First-principles data

DFT (r2SCAN) gives the (10-10) surface plane of hexagonal Fe2Mn3Si3 [P63/mcm] (Si termination above Fe) a work function of 4.91 eV. DFT (r2SCAN) predicts that the (10-11) surface plane of rhombohedral RhBa4O6 [R-3c] (a half-occupied layer of Rh termination above 2 O, from the bulk band edges) has an electron affinity of 3.50 eV. DFT (r2SCAN) predicts that the (110) surface of Cu3Si [Pm-3m] (ending in half a plane of Cu over CuSi) has a work function of 4.54 eV. DFT (r2SCAN) gives the carbon-arsenic pair (C_Si–As_Si) in Si a binding energy (positive if they attract) (As_Si(+1) + C_Si(0) → As_Si–C_Si(+1)) of -0.55 eV. hybrid DFT (HSE06) predicts that the sulfur-arsenic pair (S_N–As_N) in GaN has a binding energy (positive if they attract) (Fermi level at the valence band's top) of -0.26 eV, a binding energy (positive if they attract) (Fermi level at mid-gap) of -0.03 eV, a binding energy (positive if they attract) (Fermi level at the conduction band's bottom) of -0.03 eV and a binding energy (positive if they attract) (between neutral defects) of -0.03 eV. DFT (r2SCAN) gives a dilute W dopant in D022 Al3Ti (remark: it replaces Ti; with a chemical potential of -1.72 eV for the replaced atom) a heat of solution from its element of -1.03 eV. DFT (r2SCAN) gives the (0001) surface plane of hexagonal AuYGe [P63mc] (a half-occupied layer of Y termination above Au and, on the other side, a half-occupied layer of Y termination above Ge) a mean surface energy of 1.42 J/m² and a mean tensile surface stress averaged over directions of 1.1 N/m. r²SCAN with HSE06 band edges predicts that interstitial H in Y6SeO12 [R-3] (in equilibrium with the phases into which the crystal would decompose) has a formation energy with Fermi level at valence band top (charge +1) of -0.93 eV, a formation energy with Fermi level at valence band top (charge 0) of 1.96 eV and a formation energy with Fermi level at valence band top (charge -1) of 4.04 eV. r²SCAN+rVV10 gives a random solid solution of PbTe0.114Se0.886 [Fm-3m] a mixing energy of 6.5 meV/atom, an interaction parameter of 0.128 eV per shared site, a density of 8.20 g/cm³ and a volume above Vegard's law of 0.1 %. DFT (r2SCAN) gives the (101) surface plane of tetragonal ordered Hf0.875Zr0.125O2 [I-4m2] (2 O termination above 2 O and Hf3Zr, from the bulk band edges) an ionization potential of 7.52 eV. hybrid DFT (HSE06) gives triclinic Au2LiBr5 [P1] a calculated layer band gap of 2.06 eV. r²SCAN+rVV10 with HSE06 band edges predicts that a sulfur-on-cadmium antisite defect (S_Cd) in orthorhombic Cd3TeS2 [Fdd2] (16b (0.02, 0.08, 0.51)) (remark: further charges may be stable) has a zero phonon line (hole capture at charge -1) of 1.21 eV, a relaxation energy (hole capture at charge -1) of 0.65 eV, a mean phonon energy (hole capture at charge -1) of 11 meV, a lower bound on the Huang Rhys factor (hole capture at charge -1) of 59.0, a classical barrier to nonradiative capture (hole capture at charge -1) of 0.12 eV and an emission peak if radiative (hole capture at charge -1) of 0.56 eV. hybrid DFT (HSE06) gives a boron monovacancy (V_B) in rhombohedral Sr6CaHfB6O18 [R-3] a transition level above valence band (+2/+1) of 0.57 eV, a transition level below conduction band (+2/+1) of 5.89 eV, a transition level above valence band (+1/0) of 1.77 eV, a transition level below conduction band (+1/0) of 4.69 eV, a transition level above valence band (0/-1) of 2.47 eV and a transition level below conduction band (0/-1) of 3.99 eV. DD-RSH-CAM gives a magnesium monovacancy (V_Mg) in tetragonal ordered MgSn0.5Si0.5P2 [I-4] (Wyckoff position 2c at (0, 0.5, 0.25)) (remark: further charges may be stable) a transition level above valence band (+4/+3) of 0.21 eV, a transition level below conduction band (+4/+3) of 2.29 eV, a transition level above valence band (+3/+2) of 0.22 eV, a transition level below conduction band (+3/+2) of 2.27 eV, a transition level above valence band (+2/-1) of 0.96 eV and a transition level below conduction band (+2/-1) of 1.53 eV. r²SCAN with HSE06 band edges predicts that a scandium monovacancy (V_Sc) in trigonal AlScTeO6 [P-31c] has a unpaired electrons (charge -2) of 1 and a unpaired electrons (charge -3) of 0.00. DFT (r2SCAN) predicts that the (001) surface plane of tetragonal TiAlN2 [P4/mmm] (TiN termination above AlN) has a work function of 1.61 eV. DFT (r2SCAN) gives a neutral lanthanum monovacancy (V_La) in orthorhombic Ni4La3Ge4 [Immm] (4j site at (0.5, 0, 0.35), La-rich conditions) a defect formation energy of 4.43 eV. DFT (r2SCAN) predicts that the (001) surface plane of orthorhombic Ti4SiC2 [Cmcm] (TiSi termination above Ti) has a work function of 4.06 eV. r²SCAN+rVV10 with HSE06 band edges predicts that a tellurium monovacancy (V_Te) in tetragonal ordered MgTe0.5Se0.5 [I-42d] (in the growth limit that most favours this defect) (remark: further charges may be stable) has a formation energy with Fermi level at valence band top (charge +2) of -1.50 eV, a formation energy with Fermi level at valence band top (charge +1) of 0.27 eV, a formation energy with Fermi level at valence band top (charge 0) of 1.92 eV, a formation energy with Fermi level at valence band top (charge -1) of 4.98 eV and a formation energy with Fermi level at valence band top (charge -2) of 8.61 eV. DFT (r2SCAN) gives the (103) surface plane of tetragonal Ni2O5P [I41/amd] (O termination above O) a work function of 7.91 eV. r²SCAN+rVV10 with HSE06 band edges predicts that a selenium-on-germanium antisite defect (Se_Ge) in monoclinic ordered GeTe0.5Se0.5 [Pm] (1b site (0.46, 0.5, 0.47), under growth conditions most favorable to the defect) (remark: further charges may be stable) has a formation energy with Fermi level in mid gap of 0.85 eV. r²SCAN with HSE06 band edges gives Sn vacancy in Ga4SnS7 [Pc] (remark: further charges may be stable) a zero phonon line (electron capture at charge -1) of 1.99 eV, a relaxation energy (electron capture at charge -1) of 0.53 eV, a mean phonon energy (electron capture at charge -1) of 30 meV, a lower bound on the Huang Rhys factor (electron capture at charge -1) of 18.0, a classical barrier to nonradiative capture (electron capture at charge -1) of 1.00 eV and an emission peak if radiative (electron capture at charge -1) of 1.46 eV. DFT (r2SCAN) predicts that the (110) surface plane of orthorhombic CoGdSi2 [Cmcm] (Gd termination above Si) has an outer atoms move out from slab middle (Gd) of -0.21 Å. DFT (r2SCAN) predicts that interstitial nitrogen (N_i) diffusion in zincblende ZnS (q = -1) (remark: this method missed its lab check) has a migration barrier (in all three dimensions) of 1.49 eV.